Computed values

We ran DFT-PBEsol on an ordered alloy with Bi on 1 of 8 As sites in GaAs (F-43m) (neutral Ga8As7Bi cell of symmetry F-43m) and found that its mean lattice constant a (of the host's cell) is 5.747 Å.
We ran DFT (r2SCAN) on an ordered alloy with O on 1 of 8 N sites in AlN (P63mc) (wurtzite structure, neutral Al8N7O cell of symmetry Cm) and found that its mean lattice constant a (of the host's cell) is 3.089 Å, its mean lattice constant b (of the host's cell) is 3.124 Å, its mean lattice constant c (of the host's cell) is 5.047 Å, its mean cell angle α (of the host's cell) is 88.09 degrees, its mean cell angle γ (of the host's cell) is 119.62 degrees and its magnetic moment of O is 0.12 μB.
We ran RPBE on an ordered alloy formed by replacing 1 out of every 16 Cu atoms with Pb in copper (Fm-3m, #225) (charge-neutral Cu15Pb supercell (Im-3m)) and found that its mean lattice constant a (of the host's cell) is 3.767 Å.
We ran DFT (r2SCAN) on an ordered alloy formed by replacing 1 out of every 16 Ru atoms with Se in elemental ruthenium (P63/mmc, #194) (neutral Ru15Se cell of symmetry Pm) and found that its mean lattice constant a (of the host's cell) is 2.708 Å and its mean lattice constant c (of the host's cell) is 4.308 Å.
When an ordered alloy formed by replacing 1 out of every 16 Mo atoms with Ni in molybdenum (Im-3m, #229) (charge-neutral Mo15Ni cell with Pm-3m symmetry) is calculated with DFT (r2SCAN), the mean lattice constant a (of the host's cell) is 3.134 Å.
We ran RPBE on an ordered alloy formed by replacing 1 out of every 16 W atoms with Ti in wolfram (Im-3m, #229) (charge-neutral W15Ti cell with Pm-3m symmetry) and found that its mean lattice constant a (of the host's cell) is 3.193 Å.